Relaxed structures from a DFT study of Mn on Ga's site at the perfect basal screw dislocation in GaN (P63mc)

They can include metastable forms and reference structures, such as a clean host or a free molecule. Learned potentials proposed many of the starting structures, and made any amorphous part.

The defect in the dipole's cell (Ga287MnN288, charge +2, net moment 2 μB), relaxed in r2SCAN:
576
Lattice="16.6421 -15.5336 1.5917 16.5744 15.5336 -1.592 0 0 12.7345" pbc="T T T"
N 23.267 7.458 -0.667
Ga 10.366 8.079 -0.634
N 12.207 7.451 -0.479
Ga 21.424 8.104 -0.506
N 21.437 10.05 -0.49
Ga 12.211 10.668 -0.499
N 21.434 4.874 -0.387
Ga 12.221 5.498 -0.418
N 17.742 7.457 -0.404
Ga 15.9 8.089 -0.4
N 15.903 10.042 -0.408
Ga 17.742 10.68 -0.398
N 15.909 4.863 -0.311
Ga 17.741 5.507 -0.318
N 17.735 12.631 -0.326
Ga 15.899 13.263 -0.306
N 12.206 2.263 -0.183
Ga 21.39 2.928 -0.217
N 17.733 2.272 -0.132
Ga 15.895 2.914 -0.143
N 15.932 -0.319 0.138
Ga 17.758 0.325 0.113
N 21.458 -0.318 0.206
Ga 12.241 0.319 0.182
N 3.854 2.274 0.207
N 26.106 2.305 0.24
Ga 29.736 2.932 0.235
N 17.768 -2.905 0.323
Ga 15.927 -2.269 0.3
Ga 23.263 0.332 0.294
N 12.245 -2.918 0.392
Ga 21.457 -2.276 0.416
N 10.43 -0.322 0.379
Ga 10.413 -2.263 0.535
Ga 23.305 -4.855 0.649
N 23.301 -2.89 0.616
Ga 7.609 2.903 0.561
N 7.611 4.854 0.609
N 10.403 -5.503 0.659
Ga 26.028 5.507 0.681
N 27.013 -5.495 0.926
Ga 6.701 -4.842 0.944
N 9.429 7.443 0.943
Ga 24.196 8.103 0.9
N 6.692 -2.892 0.968
Ga 27.017 -2.268 1.032
N 24.214 4.863 1.019
Ga 9.443 5.487 0.961
N 27.015 -0.296 1.147
N 20.503 7.463 1.1
Ga 13.137 8.084 1.118
N 13.139 10.038 1.097
Ga 20.505 10.686 1.117
N 28.848 -2.906 1.184
Ga 4.856 -2.267 1.176
N 9.392 2.25 1.243
Ga 24.108 2.951 1.153
N 13.15 4.859 1.197
Ga 20.494 5.52 1.202
N 14.977 7.453 1.191
Ga 18.66 8.097 1.181
N 18.667 10.046 1.185
Ga 14.98 10.671 1.185
Ga 6.645 0.353 1.317
N 18.666 4.87 1.282
Ga 14.983 5.501 1.266
N 14.975 12.624 1.268
Ga 18.661 13.268 1.274
N 4.837 -0.318 1.389
N 32.526 -0.316 1.439
Ga 28.84 0.317 1.389
N 20.47 2.273 1.404
Ga 13.137 2.911 1.399
Ga 18.639 2.921 1.442
Ga 1.146 0.326 1.473
N 14.973 2.269 1.463
N 14.969 -13.264 1.716
N 18.688 -0.319 1.731
Ga 15 0.321 1.712
Ga 20.506 0.333 1.748
Ga 18.677 -12.613 1.751
N 13.177 -0.323 1.789
N 28.8 2.261 1.792
Ga 4.792 2.925 1.839
N 18.692 -10.663 1.913
Ga 15.024 -10.025 1.926
N 15.007 -2.911 1.908
Ga 18.687 -2.27 1.908
N 13.174 -10.67 1.999
Ga 20.532 -10.023 1.998
N 15.003 -8.082 1.994
Ga 18.691 -7.441 2.008
N 18.694 -5.49 1.999
Ga 15.007 -4.858 1.995
N 20.529 -2.903 2.007
Ga 13.169 -2.269 1.957
N 24.289 -0.303 2.012
Ga 9.445 0.323 1.962
N 6.587 2.244 2.024
Ga 27.009 2.942 1.989
N 20.53 -8.073 2.092
Ga 13.168 -7.443 2.068
N 13.167 -5.502 2.077
Ga 20.533 -4.859 2.069
N 9.463 -8.098 2.24
N 9.464 -2.904 2.169
Ga 24.243 -2.265 2.218
N 26.998 4.862 2.199
Ga 6.661 5.486 2.189
Ga 24.234 -7.454 2.295
N 24.242 -5.492 2.26
Ga 9.473 -4.848 2.264
N 7.636 -5.488 2.517
Ga 26.079 -4.862 2.503
Ga 7.641 -2.251 2.549
N 23.268 7.454 2.513
Ga 10.367 8.075 2.547
N 26.07 -2.899 2.58
N 10.389 4.852 2.594
Ga 23.253 5.517 2.63
N 12.208 7.449 2.703
Ga 21.425 8.103 2.678
N 21.437 10.05 2.693
Ga 12.213 10.659 2.684
N 3.923 -2.899 2.767
Ga 29.783 -2.279 2.805
N 7.687 -0.309 2.758
Ga 26.045 0.307 2.781
N 23.181 2.249 2.8
Ga 10.379 2.907 2.833
N 21.426 4.878 2.794
Ga 12.221 5.496 2.765
N 17.742 7.457 2.78
Ga 15.9 8.088 2.783
N 15.904 10.039 2.775
Ga 17.743 10.679 2.785
N 15.908 4.863 2.872
Ga 17.739 5.508 2.867
N 17.738 12.63 2.857
Ga 15.903 13.26 2.876
N 2.074 -0.315 3.039
N 29.776 -0.324 2.958
Ga 3.901 0.34 3.028
N 12.207 2.263 3.001
Ga 15.891 2.914 3.042
Ga 21.371 2.933 2.966
Ga 31.608 0.317 3.052
N 17.727 2.272 3.057
N 17.744 -13.261 3.317
Ga 15.92 -12.619 3.332
N 15.928 -0.32 3.322
Ga 17.753 0.325 3.298
N 21.445 -0.322 3.39
Ga 12.241 0.319 3.366
N 3.854 2.274 3.389
Ga 29.748 2.912 3.396
N 15.931 -10.673 3.503
Ga 17.773 -10.026 3.511
N 17.767 -2.905 3.507
Ga 15.926 -2.269 3.484
Ga 23.244 0.336 3.462
N 25.984 2.247 3.522
N 21.459 -10.658 3.591
Ga 12.26 -10.016 3.62
N 17.765 -8.078 3.593
Ga 15.929 -7.441 3.588
N 15.929 -5.494 3.589
Ga 17.768 -4.856 3.582
N 12.245 -2.919 3.576
Ga 21.454 -2.279 3.599
N 10.43 -0.322 3.563
N 12.237 -8.08 3.667
Ga 21.461 -7.447 3.698
N 21.466 -5.491 3.676
Ga 12.243 -4.861 3.677
Ga 10.413 -2.263 3.719
Ga 7.609 2.904 3.745
Ga 10.4 -7.441 3.825
N 10.402 -5.5 3.842
Ga 23.303 -4.858 3.829
N 23.296 -2.895 3.798
N 7.611 4.854 3.792
Ga 26.042 5.503 3.842
N 23.299 -8.091 3.865
N 27.014 -5.502 4.104
Ga 6.7 -4.839 4.13
Ga 9.443 5.487 4.145
N 9.43 7.443 4.127
Ga 24.2 8.1 4.084
N 6.691 -2.889 4.152
Ga 27.024 -2.285 4.21
N 24.218 4.855 4.192
N 27.037 -0.33 4.347
Ga 24.2 2.914 4.259
N 20.503 7.463 4.285
Ga 13.139 8.077 4.301
N 13.144 10.028 4.279
Ga 20.506 10.684 4.302
N 28.855 -2.921 4.369
Ga 4.855 -2.267 4.36
N 9.392 2.25 4.427
N 13.15 4.859 4.382
Ga 20.494 5.519 4.389
N 14.98 7.45 4.376
Ga 18.661 8.096 4.365
N 18.667 10.045 4.369
Ga 14.983 10.666 4.368
Ga 6.644 0.353 4.501
N 18.666 4.869 4.466
Ga 14.985 5.499 4.451
N 14.982 12.619 4.451
Ga 18.662 13.267 4.458
N 4.835 -0.317 4.572
N 32.536 -0.321 4.624
Ga 28.852 0.305 4.57
N 20.469 2.271 4.592
Ga 13.138 2.911 4.584
Ga 18.639 2.921 4.629
Ga 1.151 0.325 4.657
N 14.974 2.27 4.651
N 14.993 -13.268 4.908
Ga 18.676 -12.614 4.934
N 18.684 -0.32 4.916
Ga 15 0.321 4.897
Ga 20.5 0.333 4.932
N 13.176 -0.323 4.973
N 28.798 2.25 4.968
Ga 4.791 2.925 5.023
N 18.691 -10.664 5.096
Ga 15.017 -10.029 5.111
N 15.008 -2.91 5.093
Ga 13.17 -2.27 5.141
Ga 18.686 -2.271 5.091
Ga 9.445 0.322 5.146
Ga 26.985 2.906 5.147
N 13.175 -10.679 5.18
Ga 20.532 -10.024 5.181
N 15.004 -8.083 5.179
Ga 18.691 -7.442 5.192
N 18.693 -5.491 5.182
Ga 15.008 -4.857 5.18
N 20.527 -2.906 5.191
N 24.295 -0.318 5.188
N 6.586 2.244 5.207
N 20.529 -8.075 5.276
Ga 13.169 -7.441 5.254
N 13.169 -5.499 5.264
Ga 20.532 -4.862 5.252
N 9.462 -8.089 5.428
N 24.238 -5.5 5.441
Ga 9.472 -4.849 5.449
N 9.464 -2.904 5.353
Ga 24.243 -2.275 5.396
N 26.991 4.84 5.38
Ga 6.661 5.485 5.374
Ga 24.232 -7.46 5.477
N 7.635 -5.487 5.7
Ga 26.076 -4.881 5.68
Ga 7.641 -2.25 5.734
N 23.27 7.446 5.695
Ga 10.367 8.074 5.732
N 26.067 -2.924 5.753
N 10.389 4.852 5.779
Ga 23.265 5.501 5.795
N 7.686 -0.309 5.942
Ga 26.052 0.291 5.94
Ga 12.221 5.496 5.949
N 12.209 7.449 5.888
Ga 21.43 8.099 5.862
N 21.438 10.047 5.877
Ga 12.222 10.644 5.867
N 3.924 -2.9 5.951
Ga 29.793 -2.288 5.983
N 23.206 2.244 5.965
Ga 10.379 2.908 6.017
N 21.433 4.875 5.975
N 17.743 7.455 5.965
Ga 15.902 8.086 5.968
N 15.905 10.038 5.96
Ga 17.744 10.678 5.97
N 17.739 12.629 6.042
N 29.793 -0.333 6.141
Ga 21.399 2.93 6.138
N 15.91 4.862 6.057
Ga 17.742 5.507 6.053
Ga 15.904 13.258 6.06
N 2.075 -0.316 6.226
Ga 3.902 0.339 6.213
Ga 31.619 0.314 6.233
N 12.206 2.264 6.186
N 17.734 2.272 6.246
Ga 15.896 2.913 6.229
N 17.751 -13.262 6.505
Ga 15.928 -12.621 6.515
N 15.931 -0.319 6.507
Ga 17.756 0.325 6.485
N 21.45 -0.325 6.57
Ga 12.241 0.319 6.55
Ga 23.243 0.346 6.615
N 3.854 2.274 6.575
Ga 29.747 2.908 6.56
N 15.932 -10.674 6.687
Ga 17.773 -10.027 6.695
N 17.768 -2.905 6.693
Ga 15.927 -2.268 6.669
N 10.43 -0.322 6.747
N 21.459 -10.658 6.775
Ga 12.252 -10.032 6.796
N 17.767 -8.079 6.777
Ga 15.93 -7.443 6.771
N 15.93 -5.495 6.773
Ga 17.769 -4.856 6.766
N 12.245 -2.917 6.76
Ga 21.453 -2.281 6.78
N 25.999 2.222 6.769
N 12.236 -8.089 6.85
Ga 21.46 -7.449 6.882
N 21.464 -5.493 6.861
Ga 12.243 -4.86 6.862
Ga 10.413 -2.264 6.904
Ga 7.608 2.904 6.928
Ga 10.399 -7.442 7.007
N 10.403 -5.498 7.027
Ga 23.301 -4.867 7.01
N 23.294 -2.904 6.977
N 7.611 4.854 6.977
Ga 26.044 5.496 7.007
N 23.299 -8.091 7.05
N 27.015 -5.5 7.291
Ga 6.7 -4.84 7.314
N 6.692 -2.89 7.336
Ga 9.443 5.488 7.33
N 9.43 7.445 7.312
Ga 24.201 8.096 7.263
Ga 27.04 -2.342 7.362
Ga 24.216 2.909 7.431
N 24.222 4.852 7.375
N 28.87 -2.938 7.549
Ga 4.855 -2.267 7.544
N 27.074 -0.386 7.475
N 20.506 7.459 7.469
Ga 13.139 8.076 7.488
Ga 18.664 8.095 7.549
N 13.144 10.028 7.469
Ga 20.507 10.683 7.485
N 9.392 2.25 7.611
N 13.15 4.86 7.566
Ga 14.985 5.499 7.635
Ga 20.502 5.514 7.57
N 14.98 7.45 7.56
N 18.668 10.044 7.554
Ga 14.983 10.666 7.553
N 14.979 12.62 7.636
Ga 18.662 13.266 7.643
Ga 28.87 0.294 7.739
Ga 6.644 0.352 7.685
N 18.673 4.867 7.65
N 4.836 -0.318 7.757
N 32.535 -0.322 7.812
Ga 1.152 0.324 7.843
N 14.974 2.27 7.834
N 20.499 2.271 7.778
Ga 13.138 2.912 7.768
Ga 18.658 2.918 7.814
N 14.994 -13.271 8.093
Ga 18.676 -12.615 8.12
N 18.694 -0.318 8.101
Ga 15 0.321 8.081
Ga 20.515 0.332 8.119
N 13.177 -0.323 8.158
N 28.807 2.237 8.155
Ga 4.792 2.925 8.207
N 18.692 -10.665 8.281
Ga 15.016 -10.032 8.291
N 15.007 -2.91 8.277
Ga 13.17 -2.27 8.325
Ga 18.689 -2.27 8.276
Ga 9.445 0.322 8.329
Ga 27.014 2.907 8.319
N 13.174 -10.686 8.363
Ga 20.532 -10.024 8.365
N 15.003 -8.086 8.363
Ga 13.168 -7.444 8.432
Ga 18.691 -7.441 8.376
N 13.168 -5.501 8.448
N 18.694 -5.49 8.367
Ga 15.007 -4.857 8.363
Ga 20.534 -4.86 8.437
N 20.532 -2.903 8.377
N 24.289 -0.336 8.374
N 6.587 2.244 8.392
N 20.529 -8.075 8.461
N 9.464 -2.905 8.537
N 9.464 -8.094 8.612
N 24.239 -5.493 8.628
Ga 9.472 -4.851 8.632
Ga 24.226 -2.307 8.578
N 26.993 4.838 8.555
Ga 6.661 5.487 8.558
Ga 24.233 -7.457 8.662
N 7.635 -5.49 8.882
Ga 26.079 -4.878 8.869
N 26.073 -2.905 8.937
Ga 7.641 -2.252 8.918
N 23.272 7.449 8.877
Ga 10.366 8.077 8.917
Ga 26.068 0.05 9.033
N 10.389 4.853 8.962
Ga 23.266 5.505 8.971
Ga 21.431 8.099 9.044
N 3.924 -2.9 9.135
N 7.686 -0.31 9.126
Ga 12.221 5.497 9.133
N 12.207 7.451 9.073
N 17.743 7.455 9.148
N 15.904 10.04 9.146
N 21.438 10.047 9.061
Ga 12.218 10.652 9.053
Ga 29.789 -2.294 9.167
N 23.275 2.251 9.188
Ga 10.379 2.908 9.2
N 15.912 4.862 9.241
N 21.44 4.87 9.161
Ga 17.744 5.506 9.234
Ga 15.901 8.088 9.152
Ga 17.743 10.678 9.154
N 17.736 12.629 9.226
Ga 15.901 13.26 9.245
N 29.783 -0.331 9.327
Ga 21.43 2.924 9.326
N 2.075 -0.317 9.411
Ga 3.902 0.339 9.397
Ga 31.616 0.31 9.419
N 12.206 2.264 9.368
N 17.738 2.272 9.424
Ga 15.899 2.913 9.41
N 17.747 -13.263 9.691
Ga 15.923 -12.623 9.698
N 15.933 -0.319 9.69
Ga 12.24 0.319 9.733
Ga 17.759 0.325 9.667
Ga 29.746 2.92 9.728
N 21.471 -0.316 9.755
Ga 23.277 0.347 9.837
N 3.854 2.274 9.759
N 15.932 -10.677 9.87
Ga 17.774 -10.028 9.878
Ga 17.769 -4.855 9.95
N 12.245 -2.92 9.944
N 17.768 -2.905 9.876
Ga 15.928 -2.268 9.852
N 10.43 -0.322 9.93
N 21.46 -10.657 9.959
Ga 12.253 -10.028 9.971
N 12.237 -8.09 10.033
N 17.766 -8.079 9.961
Ga 15.929 -7.442 9.953
N 15.93 -5.495 9.957
N 21.466 -5.491 10.045
Ga 12.242 -4.863 10.044
Ga 21.458 -2.274 9.967
Ga 21.461 -7.447 10.066
Ga 10.413 -2.264 10.087
N 26.08 2.432 10.126
Ga 7.609 2.904 10.112
N 23.3 -8.089 10.235
Ga 10.399 -7.449 10.188
N 10.402 -5.505 10.212
Ga 23.303 -4.863 10.202
N 23.299 -2.899 10.173
N 7.612 4.855 10.16
Ga 26.035 5.476 10.173
Ga 24.202 8.089 10.448
N 27.013 -5.494 10.478
Ga 6.702 -4.843 10.496
N 6.692 -2.892 10.52
Ga 9.443 5.489 10.513
N 9.43 7.446 10.495
Ga 27.03 -2.325 10.576
N 24.209 4.882 10.572
N 28.859 -2.923 10.735
Ga 4.856 -2.268 10.727
N 27.025 -0.337 10.664
Ga 24.18 2.954 10.709
N 13.15 4.86 10.749
N 14.978 7.452 10.743
N 20.506 7.459 10.651
Ga 13.137 8.082 10.672
Ga 18.663 8.095 10.732
N 13.14 10.036 10.653
N 18.668 10.045 10.737
Ga 14.979 10.672 10.737
Ga 20.506 10.685 10.667
N 9.392 2.25 10.794
N 18.673 4.868 10.833
Ga 14.984 5.501 10.817
Ga 20.502 5.514 10.75
N 14.971 12.628 10.82
Ga 18.661 13.268 10.826
N 4.837 -0.318 10.94
Ga 28.838 0.286 10.913
Ga 6.645 0.352 10.868
N 32.531 -0.32 10.997
Ga 1.149 0.325 11.027
N 14.973 2.27 11.014
N 20.497 2.271 10.953
Ga 13.138 2.912 10.95
Ga 18.656 2.919 10.992
N 14.98 -13.273 11.285
Ga 18.677 -12.614 11.304
N 13.177 -0.323 11.34
N 18.697 -0.317 11.282
Ga 15.001 0.321 11.263
Ga 20.518 0.331 11.298
N 28.701 2.296 11.344
Ga 4.793 2.925 11.39
N 13.177 -10.686 11.541
N 18.692 -10.664 11.464
Ga 15.024 -10.029 11.473
Ga 20.533 -10.023 11.549
N 15.002 -8.086 11.547
N 18.695 -5.49 11.55
Ga 15.007 -4.858 11.547
N 15.007 -2.911 11.459
Ga 13.17 -2.27 11.508
Ga 18.69 -2.269 11.459
Ga 9.445 0.323 11.513
Mn 26.978 2.933 11.543
N 20.53 -8.074 11.644
Ga 13.168 -7.445 11.614
Ga 18.692 -7.44 11.559
N 13.168 -5.504 11.632
Ga 20.534 -4.858 11.62
N 20.532 -2.901 11.559
N 24.298 -0.301 11.561
N 6.587 2.244 11.575
N 9.464 -2.906 11.721
N 26.999 4.772 11.744
Ga 6.661 5.487 11.742
N 9.47 -8.115 11.8
Ga 24.234 -7.455 11.848
N 24.242 -5.493 11.814
Ga 9.472 -4.85 11.815
Ga 24.244 -2.269 11.769
N 7.638 -5.496 12.066
Ga 26.078 -4.868 12.059
N 26.072 -2.899 12.133
Ga 7.641 -2.251 12.1
N 10.389 4.852 12.145
Ga 23.255 5.523 12.164
N 3.923 -2.899 12.318
N 7.687 -0.309 12.309
Ga 26.063 0.285 12.264
Ga 29.782 -2.276 12.355
N 23.226 2.252 12.377
Ga 10.379 2.908 12.383
N 29.76 -0.305 12.5
N 2.074 -0.316 12.593
Ga 3.902 0.339 12.58
Ga 31.604 0.318 12.599
N 17.745 -13.262 12.873
Ga 15.923 -12.617 12.884
N 15.931 -10.672 13.054
N 21.46 -10.657 13.142
Ga 17.775 -10.025 13.062
N 17.766 -8.078 13.144
Ga 15.93 -7.44 13.137
N 15.93 -5.494 13.139
Ga 17.769 -4.855 13.133
Ga 12.286 -10.032 13.155
N 12.23 -8.101 13.216
Ga 21.462 -7.445 13.25
N 21.468 -5.489 13.228
Ga 12.243 -4.86 13.227
N 23.299 -8.089 13.418
Ga 10.397 -7.444 13.369
